Computed values

Within transition-state theory on optB88-vdW//r²SCAN+rVV10, tricarbonyl(trimethylenemethane)ruthenium adsorbed on a full inhibitor layer of CF3COOH (bound by CF3COOH + OH* → C2O2F3* + H2O; 3.4 per nm²) on amorphous SiO2 with 4.1 OH/nm² (1.45 nm² slab cell, gas phase at 10 Pa) (remark: not checked against measurements; one patch of a glass that a learned potential made; the slab has a lower form; with estimated vibrations) is found to have a log10 of the equilibrium site occupancy (fraction of sites) by the intact molecule at 250 °C, neglecting reactions of -7.0. An inhibitor layer of acetylacetone (enol) (bound by Hacac → C5H7O2* + H*) on bare C54 TiSi2(001) surface (1.57 nm² supercell) was studied in rev-vdW-DF2//r²SCAN+rVV10 (remark: r2SCAN+rVV10 missed its lab check on layers' densities and losses; the slab has a lower form), where its coverage-dependent reaction energy per added molecule (0 to 0.6 molecules per nm²) equals -2.90 eV, its coverage-dependent reaction energy per added molecule (0.6 to 1.3 molecules per nm²) equals -2.91 eV, its coverage-dependent reaction energy per added molecule (1.3 to 1.9 molecules per nm²) equals -2.52 eV, its coverage-dependent reaction energy per added molecule (1.9 to 2.6 molecules per nm²) equals -2.62 eV and its coverage-dependent reaction energy per added molecule (2.6 to 3.2 molecules per nm²) equals 0.29 eV. Within transition-state theory on rev-vdW-DF2//r²SCAN+rVV10 (no better than guessing on published processes), the initial uptake of tricarbonyl(1,3-cyclohexadiene)ruthenium after the inhibitor trimethoxy(propyl)silane (100 Pa; a full layer wherever it stays) on clean (0001) surface of ruthenium in comparison with amorphous SiO2 bearing 4.1 OH per square nanometer (10 Pa precursor partial pressure) (remark: this method missed its lab check on sticking probabilities; first steps on ideal surfaces, not a film's selectivity; one patch of a glass that a learned potential made; the limits are for a further step that takes 1 s or no time; the slab has a lower form; this approach missed its lab check on selectivity; uptake on Ru(0001) is rough; uptake on SiO2 may be too low) is found to have a lower bound on log10 of the ratio of uptake rates, Ru(0001) to SiO2, at 150 °C of -13.8, a lower bound on log10 of the ratio of uptake rates, Ru(0001) to SiO2, at 250 °C of -11.3, a lower bound on log10 of the ratio of uptake rates, Ru(0001) to SiO2, at 350 °C of -9.5, an upper limit of log10 of the uptake rate on Ru(0001) over that on SiO2 at 150 °C of -4.5, an upper limit of log10 of the uptake rate on Ru(0001) over that on SiO2 at 250 °C of -1.9 and an upper limit of log10 of the uptake rate on Ru(0001) over that on SiO2 at 350 °C of -1.9. the N-for-O substitution in amorphous In-Zn oxide with 2 In to every 1 Zn (on a threefold O site with In neighbors at 2.04, 2.05 and 2.11 Å in the pristine host, Fermi energy at the conduction band edge, with respect to ½N2 and ½O2) was studied in HISS (remark: a learned potential made the glass; not checked against measurements, and a related check on crystals missed; one site in one model), where its defect formation energy E^f[X^q] for q = -1 equals 4.04 eV. Within PBEsol + Boltzmann transport with a constant mean free path, BaAs3 (C2/m) (r2SCAN structure, axes c < b < a) (remark: the same calculation in r2SCAN missed its lab check; without dispersion, so weakly bound layers or chains may lie too far apart; it has a gap, or nearly one, in some functional, so may be no metal; so anisotropic that a polycrystal's value can lie far from the mean) is found to have a Hall carrier density at 295 K from the absolute value of the average Hall coefficient of 0.177 ×10²² cm⁻³ and a Hall-effect mobility at 295 K per nm of carrier mean free path of 2.59 cm²/Vs. Within r²SCAN-D4//ωB97X-D3(BJ), the gas-phase dissociative electron attachment e⁻ + dmbd → CH3CCH2⁻ + CH3CCH2 (parent molecule: 2,3-dimethyl-1,3-butadiene) (remark: not checked against measurements) is found to have a thermodynamic threshold energy at 0 K of 3.80 eV. An O atom (bonded to 1 In and 2 Ga; to 1 In and 3 Ga without the defect; 3.83 Å from the defect) at interstitial H (charge -1; as H on metal; nearest metals In at 1.9 Å, Ga at 2.4 Å, In at 2.6 Å, Ga at 2.9 Å and In at 3.0 Å) in amorphous In-Ga-O with In:Ga = 2:1 was studied in HSE06 on r²SCAN geometries (remark: such values missed their lab check; a learned potential made the glass; usually not the lowest form at this charge), where its ¹⁷O quadrupolar coupling constant C_Q equals -2.90 MHz. The reaction SiMe2(nBu)(NMe2) → SiMe2(nBu)* + NMe2* (SiMe2(nBu)(NMe2) = butyl(dimethylamino)dimethylsilane) on bare Ru(0001) slab (1.01 nm² slab cell, gas phase at 10 Pa) was studied in transition-state theory on rev-vdW-DF2//r²SCAN+rVV10 (remark: this method missed its lab check on sticking probabilities; a lower path may exist; crowded by its periodic images; the product can fall back, so it assumes a further step that takes 1 s; with estimated vibrations), where its log10(r_net / s⁻¹) per site at 150 °C, competing reactions neglected equals 0.4, its log10(r_net / s⁻¹) per site at 250 °C, competing reactions neglected equals 0.3, its log10(r_net / s⁻¹) per site at 350 °C, competing reactions neglected equals -0.8 and its log10(r_net / s⁻¹) per site at 450 °C, competing reactions neglected equals -2.9. An O atom (neighbours In at 2.06 Å (which has 4 O), In at 2.09 Å (5 O), In at 2.25 Å (6 O), In at 2.54 Å (7 O); 2.5 Å from the defect) at an O vacancy holding one H (charge +1; as H on metal; the missing O was bonded to 3 In; nearest metals In at 2.1 Å, In at 2.1 Å, In at 2.6 Å, In at 3.3 Å and Zn at 3.5 Å) in amorphous In-Ga-Zn oxide (In:Ga:Zn = 2:1:2) was studied in r²SCAN (remark: not checked against measurements; a learned potential made the glass; without the cell's charged background, about 0.2 eV higher per unit of positive charge; with the core hole its sign may differ), where its initial-state O 1s binding energy relative to the average for oxygen in the defect-free film equals 0.68 eV and its initial-state contribution to the O 1s binding energy shift, referenced to the same atom with no defect present equals 0.51 eV. The reaction Si-OH + NH3 → Si-NH2 + H2O of one molecule with one Si-OH bond in a-SiO2 (1 OH per 6 Si, Si36O75H6 supercell) (at one 1.61 Å bond picked as typical, with the attacked Si bonded to 4 O, and the leaving O to 1 H and 1 Si at an angle of 125° to the bond, at the transition state) was studied in r²SCAN+rVV10 (remark: the glass is a bond-switching model), where its imaginary frequency (rest of the glass fixed) equals 949 cm-1, its separation between the Si under attack and the departing O equals 2.08 Å, its Si(attacked)–N(molecule) distance equals 1.80 Å, its distance between the N of the molecule and the transferred H equals 1.24 Å and its leaving O–transferred H separation equals 1.26 Å. Within r²SCAN, a Hf self-interstitial (Hf_i) in monoclinic HfO2 (No. 14) (in the q = +2 charge state) is found to have a Bader partial charge q on one hafnium atom lying 0.0 Å from the defect center of 1.95 e, a mean QTAIM charge q(O) of 4 atoms 2.1 Å from the centre of the defect of -1.32 e, a Bader partial charge q on one oxygen atom lying 2.2 Å from the defect center of -1.36 e, a Bader partial charge q on one oxygen atom lying 2.4 Å from the defect center of -1.37 e, a Bader partial charge q on one oxygen atom lying 2.5 Å from the defect center of -1.36 e and a Bader partial charge q on one hafnium atom lying 2.5 Å from the defect center of 2.34 e. A Cl atom (in ClGa; bonded to Ga) of reacted GaCl3 (split into ClGa (on Ru) and 2 × Cl (on Al and Ru)) on bare RuAl(110) surface (coverage = 1.00/nm2) was studied in PBEsol ΔSCF on r²SCAN+rVV10 geometries (remark: its lab check passed, but had no case like this; other products may be lower; a charge-transfer final state, so the main line may lie higher), where its Cl 2p3/2 core-level binding energy (CLBE, Fermi-level reference, aligned to one measured peak) equals 198.38 eV. Within B2GP-PLYP-D3(BJ)//ωB97X-D3(BJ), the gas-phase ion-pair formation e⁻ + WCp(CO)(NO) → W(CO)(NO)⁺ + Cp⁻ + e⁻ (remark: not checked against measurements; the double hybrid and the other functionals disagree; a ground state's spin is unsure) is found to have a thermodynamic threshold energy at 0 K of 11.60 eV. An interstitial W atom (W_i) in zinc blende SiGe (ordered alloy, total magnetic moment 1 μB for q = +1 and 0 μB for q = 0) was studied in r²SCAN, where its total mass-weighted distortion ΔQ (+1/0) equals 1.43 amu^½ Å and its maximum ionic displacement between the +1 and 0 charge states equals 0.08 Å. A Br atom (no bond to the surface; accepting 2 H bonds from N) of reacted HBr (split into Br (with no bond to the surface) and H (on N)) on Si(100)-(2×1), with one NH2 and one H on each dimer, and every NH2 on the same side of the row (coverage 0.85 per nm²) was studied in PBEsol ΔSCF on r²SCAN+rVV10 geometries (remark: its lab check passed, but had no case like this; other products may be lower), where its binding energy E_b of the bromine 3d5/2 level with respect to the vacuum level of the surface without adsorbates (calibrated to one measured line) equals 71.59 eV. the Ne + Cu system (two neutral atoms in free space) (lowest-energy electronic solution found, vs. two non-interacting atoms) was studied in scalar-relativistic PBE0 (remark: not checked against measurements), where its E_int at R = 1.6 Å equals 2.432 eV, its E_int at R = 1.8 Å equals 1.136 eV, its E_int at R = 2 Å equals 0.587 eV, its E_int at R = 2.2 Å equals 0.321 eV, its E_int at R = 2.4 Å equals 0.179 eV and its E_int at R = 2.6 Å equals 0.099 eV. Within r²SCAN + Landauer transport, phosphorus on the Sc sublattice at the Σ5 (210)[001] symmetric tilt grain boundary in L1₂-ordered Al3Sc (with 0.89 solute atoms per square nanometre) (remark: this method missed its lab check on pure metals' clean boundaries; may not be converged) is found to have a ΔRA relative to the clean boundary of 0.42 fΩ m², a specific resistance of 1.95 fΩ m², a mean probability of electron backscattering at the interface of 52.9 % and an area-normalized Landauer conductance of 0.2710 ×10¹⁵ S/m². An O atom (bonded to 1 In, 1 Ga and 1 Zn at 1.81 to 2.11 Å) in amorphous In-Ga-Zn-O (In:Ga:Zn = 2:2:1) (no defects, quench #1) was studied in r²SCAN (remark: such values missed their lab check; a learned potential made the glass), where its ¹⁷O quadrupolar coupling constant C_Q equals 6.14 MHz and its asymmetry parameter η of the electric field gradient tensor equals 0.03. Within r²SCAN+rVV10 on r²SCAN geometries, interstitial V in amorphous SiO2 (charge state +3, E_F at midgap, averaged over the lowest-energy site of each cell) (remark: not checked against measurements; a learned potential made the glass) is found to have an E_sol (ref. bulk V) of 4.98 eV and an incorporation energy relative to an isolated V atom of 0.06 eV. Within r²SCAN-D4//ωB97X-D3(BJ), the loss of H⁻ from GaH(OH2) on gas-phase electron attachment to leave neutral Ga(OH2) (remark: not checked against measurements) is found to have a thermodynamic threshold energy at 0 K of 2.13 eV. Within PBEsol on r²SCAN+rVV10 geometries, an unsupported (011) nanosheet comprising 16 cationic layers of m-Hf0.5Zr0.5O2 (P21/c) (clean surfaces, Hf and Zr occupying alternate lattice planes) (remark: not checked against measurements) is found to have a surface formation energy (mean of both faces) of 1.56 J/m², an excess energy over the monoclinic bulk crystal (space group P21/c) of 228.4 meV per cation and an absolute vacuum-level difference between the two surfaces of 0.03 eV. Within dielectric-dependent range-separated hybrid r²SCAN, Sb_BV_N centre in freestanding single-layer hexagonal BN is found to have a ground-state charge for electron chemical potential at midgap of 0.00 e, a highest thermodynamically stable charge state of 1 e and a most negative stable charge state of -1 e. Within r²SCAN+rVV10, polar orthorhombic (Pca21) Hf0.5Zr0.5O2 with Ce on 6.25% of the cation sites ((111)-oriented film at 0% biaxial strain, single Hf15Zr15Ce2O64 special quasirandom structure) (remark: not checked against measurements) is found to have a lattice constant a of 5.265 Å, a cell length b of 5.072 Å and a c of 5.095 Å. the reaction Ta(N(CH3)2)3(NH2)* → Ta(HN(CH3)2)(N(CH3)2)2(NH)* on N-terminated ε-TaN(10-11) was studied in harmonic transition-state theory on RPBE//rev-vdW-DF2, where its log10 of the forward rate constant in s⁻¹ at 200 °C equals -1.4, its log10 of the forward rate constant in s⁻¹ at 300 °C equals 1.3, its log10 of the forward rate constant in s⁻¹ at 400 °C equals 3.3 and its log10 of the reverse rate constant in s⁻¹ at 300 °C equals -3.4. Within transition-state theory with Eckart tunneling on r²SCAN-D4//ωB97X-D3(BJ), the metathesis reaction WCl6 + SiH(CH3)3 → WHCl5 + SiCl(CH3)3 in the gas phase (remark: not checked against measurements; part of the path wasn't followed, so the barrier may be higher) is found to have a log10 of the high-pressure-limit rate constant (cm³ molecule⁻¹ s⁻¹) at 100 °C of -24.5, a log10 of the high-pressure-limit rate constant (cm³ molecule⁻¹ s⁻¹) at 200 °C of -22.4, a log10 of the high-pressure-limit rate constant (cm³ molecule⁻¹ s⁻¹) at 300 °C of -20.9 and a log10 of the high-pressure-limit rate constant (cm³ molecule⁻¹ s⁻¹) at 400 °C of -19.9. Within r²SCAN + transition-state theory with a kT/h prefactor, near-interface trivalent silicon (two N back bonds, one O back bond), Si2N2O on Si(001) (3.5 Å into the amorphous Si2N2O from interface 1, total charge 0, reaction: Si-H + HF → Si-F + H2) (remark: one path at one site in one model; not checked against measurements) is found to have a log10 of the ZPE-corrected forward rate constant in s⁻¹ at 125 °C of -3.3 and a log10 of the ZPE-corrected forward rate constant in s⁻¹ at 400 °C of 3.6. the aqueous conversion of [TiOF3(OH)]²⁻ (square pyramidal, singlet) to [TiF3(OH)3]²⁻ (octahedral, singlet) (balanced by liquid water) was studied in ωB97M-V/SMD//B3LYP-D4 with 12 explicit outer waters and a learned potential's vibrations (remark: not checked against measurements; unsure by about 10 kJ/mol), where its standard Gibbs free energy change at 25 °C equals 22.0 kJ mol⁻¹. Within harmonic transition-state theory on optB88-vdW//rev-vdW-DF2, cyclo[CH(SiH2)CHCHCHCH](ads) → cyclo[CH(SiH)CHCHCHCH](ads) + H(ads) on the Ni-terminated (100) surface of δ-Ni2Si, indexed with b < a < c (remark: the same calculation in rev-vdW-DF2 missed its lab check on barriers) is found to have a log10 of the forward rate constant in s⁻¹ at 200 °C of 10.6, a log10 of the forward rate constant in s⁻¹ at 300 °C of 11.2, a log10 of the forward rate constant in s⁻¹ at 400 °C of 11.5 and a log10 k_b (s⁻¹ per site, unit coverages) at 300 °C of 12.0. Within r²SCAN, a Si-on-Pb substitution (SiPb) in tetragonal TiPbO3 is found to have a Bader charge of the Si atom in charge state +2 of 3.20 e, a Bader charge of the Si atom in charge state +1 of 2.54 e and a Bader charge of the Si atom in charge state 0 of 1.86 e. Within PBE0-D3(BJ), the gas-phase reaction Mg(nPr)Cl → MgCl + nPr (remark: not checked against measurements) is found to have a DH_298 (bond dissociation enthalpy) of 227.7 kJ mol⁻¹ and a ΔS(298 K, 1 bar) for the reaction of 156 J/(mol K). the antipolar Pbca phase of Hf0.5Zr0.5O2 with Ni substituted on 9.38% of the cation sites and 4.69% of the O sites vacant for charge compensation (relaxed lattice parameters and positions (zero stress), one Zr15Hf14Ni3O61 SQS, no configurational averaging) was studied in r²SCAN (remark: not checked against measurements; an electronic state is unsure), where its minimum pseudocubic lattice parameter equals 5.034 Å, its median of the three pseudocubic lattice parameters equals 5.096 Å and its longest pseudocubic lattice parameter equals 5.202 Å. interstitial H in amorphous In-Ga-Zn oxide (In:Ga:Zn = 1:3:6) was studied in r²SCAN (remark: a learned potential made the glass; the activation energy is too high, to judge by measurements), where its spread (σ) between samples of the long-range migration energy barrier from the most stable site, charge +1 equals 0.10 eV.